Simulation summary

AuNi2Zn (I-4m2, No. 119) / r2SCAN+rVV10 / density of states within about 0.2 eV of the Fermi energy: 1.032 states/eV per atom / mean Fermi speed: 2.470 10⁵ m/s
YScCu2Ge2 (P3m1, No. 156) / BEEF-vdW / density of states within about 0.2 eV of the Fermi energy: 0.209 states/eV per atom
Ta2CoNi3 (R-3m, No. 166) / r2SCAN-L / density of states within about 0.2 eV of the Fermi energy: 1.276 states/eV per atom
Hg2GeSnBi4 (I-4, No. 82) / DFT-PBEsol / density of states within about 0.2 eV of the Fermi energy: 0.197 states/eV per atom